{"compound": "monoclinic Cs2GaTaSe4S", "space_group": "C2, no. 5", "method": "r2SCAN+rVV10", "magnetic moment [Bohr magnetons per atom]": 0.00}
{"compound": "Cs3IrSn12", "space_group": "Fm-3", "method": "r2SCAN+rVV10", "magnetic moment [Bohr magnetons per atom]": 0.00}
{"compound": "Sr16ThHf15O48", "space_group": "P-1", "method": "r2SCAN0", "magnetic moment [Bohr magnetons per atom]": 0.00}
{"compound": "monoclinic Zn23Cr7HfGeN32", "space_group": "Cm, no. 8", "method": "r²SCAN", "magnetic moment [Bohr magnetons per atom]": 0.00}
{"compound": "monoclinic Li2BeSiSe4", "space_group": "Pc, no. 7", "method": "r²SCAN", "magnetic moment [Bohr magnetons per atom]": 0.00}
{"compound": "Ba7Nb2O12", "space_group": "P2/c", "method": "r²SCAN", "magnetic moment [Bohr magnetons per atom]": 0.00}
{"compound": "monoclinic MgS", "space_group": "Cm, no. 8", "method": "r²SCAN", "magnetic moment [Bohr magnetons per atom]": 0.00}
{"compound": "cubic Ca3Mo2Si3O12", "space_group": "Ia-3d, no. 230", "method": "r2SCAN+U", "magnetic moment [Bohr magnetons per atom]": 0.00}
{"compound": "TlMg3In5Te12", "space_group": "C2", "method": "r2SCAN+rVV10", "magnetic moment [Bohr magnetons per atom]": 0.00}
{"compound": "tetragonal Sc2Pt2SnSb", "space_group": "P-4m2, no. 115", "method": "r²SCAN", "magnetic moment [Bohr magnetons per atom]": 0.00}
{"compound": "Ta3CdP2S2", "space_group": "P-62m", "method": "r²SCAN", "magnetic moment [Bohr magnetons per atom]": 0.00}
{"compound": "cubic Sr3GeO5", "space_group": "Pa-3, no. 205", "method": "PBEsol", "magnetic moment [Bohr magnetons per atom]": 0.00}
{"compound": "rhombohedral ZrSnS3", "space_group": "R-3, no. 148", "method": "r2SCAN+rVV10", "magnetic moment [Bohr magnetons per atom]": 0.00}
{"compound": "tetragonal LiTaWO6", "space_group": "P-421m, no. 113", "method": "r²SCAN", "magnetic moment [Bohr magnetons per atom]": 0.00}
{"compound": "orthorhombic Bi2SF4", "space_group": "Cmc21, no. 36", "method": "r2SCAN+rVV10", "magnetic moment [Bohr magnetons per atom]": 0.00}
{"compound": "AlTi35N40", "space_group": "P4mm", "method": "r²SCAN", "magnetic moment [Bohr magnetons per atom]": 0.00}
{"compound": "orthorhombic MgPd6In5", "space_group": "Cmmm, no. 65", "method": "r²SCAN", "magnetic moment [Bohr magnetons per atom]": 0.00}
{"compound": "KCuNi2O6", "space_group": "Cmcm", "method": "r²SCAN", "remark": "the magnetic order is undecided", "magnetic moment [Bohr magnetons per atom]": 0.20}
{"compound": "orthorhombic PtSc24Te12S23", "space_group": "Pmm2, no. 25", "method": "HSEsol", "magnetic moment [Bohr magnetons per atom]": 0.00}
{"compound": "hexagonal TmCuO2", "space_group": "P63/mmc, no. 194", "method": "r²SCAN", "remark": "4f moments left out", "magnetic moment [Bohr magnetons per atom]": 0.00}
{"compound": "orthorhombic MgRhP", "space_group": "Pnma, no. 62", "method": "r²SCAN", "magnetic moment [Bohr magnetons per atom]": 0.00}
{"compound": "tetragonal LaCoGe", "space_group": "P4/nmm, no. 129", "method": "r²SCAN", "magnetic moment [Bohr magnetons per atom]": 0.00}
{"compound": "orthorhombic Sc8Al", "space_group": "Cmcm, no. 63", "method": "r²SCAN", "remark": "the magnetic order is undecided", "magnetic moment [Bohr magnetons per atom]": 0.10}
{"compound": "rhombohedral Ba3(AsO4)2", "space_group": "R-3m, no. 166", "method": "HSE06", "magnetic moment [Bohr magnetons per atom]": 0.00}